Compound, Space group, System, Method, Result
BiSb3Se6, P21/m, -, strained cells' stresses (r2SCAN+rVV10), longitudinal elastic modulus (AMSET input) 43 GPa
MgTiIn2, P4/mmm, (103) surface, r2SCAN+rVV10, specific surface energy 0.98 J m⁻²
NaSc2S3, P63/mmc, -, r²SCAN, net magnetic moment μ 0.00 Bohr magnetons per atom
lithium aluminum ditelluride, I-42d, -, Boltzmann equation in r2SCAN, "off-diagonal share of the lattice thermal conductivity at 300 K from r2SCAN Boltzmann transport 1.31 %; κL anisotropy (max/min) at 300 K from the r²SCAN phonon BTE 1.34; lattice thermal conductivity along the least conductive direction at 300 K (BTE, r2SCAN) 6.41 W/m-K; average phonon linewidth-to-frequency ratio at 300 K from the Boltzmann transport equation with r2SCAN 1.13 %; κl,avg at T = 300 K (r²SCAN) 7.14 W/m-K"
Cu2MgSiSe2S2, C2, -, r2SCAN's bands fitted to HSE06's (with spin-orbit coupling), input bandgap (HSE06+SOC) 2.46 eV
SrZn2O3, Cmc21, "temperature: 300, grain: 20", HSE06, "κph at 300 K along the most thermally conductive direction, from the BTE at the HSE06 level 6.51 W/m-K; mean lattice contribution to the thermal conductivity at 300 K with all elements monoisotopic (Boltzmann equation, HSE06) 5.66 W/m-K; τ_4ph⁻¹/τ_tot⁻¹ for heat-carrying phonons at T = 300 K (HSE06, Boltzmann equation) 9.8 %; MFP below which phonons contribute 50% of κ_lat at 300 K (HSE06, BTE) 33.9 nm; a-axis lattice thermal conductivity at 300 K (BTE, HSE06) 4.49 W/m-K; b-axis lattice thermal conductivity at 300 K (HSE06, phonon BTE) 5.75 W/m-K"
Mg2Ge3O8, C2/m, -, "HSE06, on the structure from r2SCAN, of the electrons alone, at long wavelengths", Δn (HSE06) 0.141; n (HSE06) 1.790
CsAcNb2O7, P4/mmm, temperature: 300, HSE06, "κL along c at 300 K (HSE06, phonon BTE) 0.83 W/m-K"